Calculated properties

We ran DD-r²SCANH with spin-orbit coupling on Ba8Ga4HfTiTe2O24 [R-3m] and found that its calculated energy band gap is 5.85 eV.
When ThBPO3N2 [P21/c] is calculated with r²SCAN, the calculated energy band gap is 3.97 eV.
When ordered Hf0.5Zr0.5O2 [P2/c, monoclinic] is calculated with HSE, the calculated energy band gap is 5.79 eV.
We ran HSE on ordered Cd0.5Zn0.5BeTe2 [I-4, tetragonal] and found that its calculated energy band gap is 2.81 eV.
We ran an optimally tuned hybrid with spin-orbit coupling on Al1 Bi1 Se3 [Ama2, orthorhombic] and found that its calculated energy band gap is 1.79 eV.
We ran r²SCAN on AgTaO3 [R-3c] and found that its calculated energy band gap is 2.34 eV.
When pyrochlore Sm2Sn2O7 is calculated with HSE (remark: 4f levels left out), the calculated energy band gap is 4.51 eV.
When Ca1 Sn2 Te3 [Immm, orthorhombic] is calculated with HSE, the calculated energy band gap is 0.94 eV.
We ran r²SCAN on Er2ScNi2 [R-3] (remark: 4f levels left out) and found that its calculated energy band gap is 0.00 eV.
When HgIn15O24 [P1] is calculated with HSE, the calculated energy band gap is 1.48 eV.
We ran HSE on Ac1 Ga1 N3 Y1 [C2/c, monoclinic] and found that its calculated energy band gap is 2.86 eV.
When RbCd17Zn17InSe36 [P1] is calculated with HSEsol, the calculated energy band gap is 1.60 eV.
When Na2 O5 Si2 [I-4c2, tetragonal] is calculated with HSE, the calculated energy band gap is 5.46 eV.
We ran HSE on Au1 Na1 [P213, cubic] and found that its calculated energy band gap is 0.00 eV.
When TiP2O7 [P-1] is calculated with HSE, the calculated energy band gap is 4.75 eV.
We ran DD-RSH-CAM with spin-orbit coupling on ordered Sr1.5Ca0.5Nb2SiO7 [P21, monoclinic] and found that its calculated energy band gap is 2.47 eV.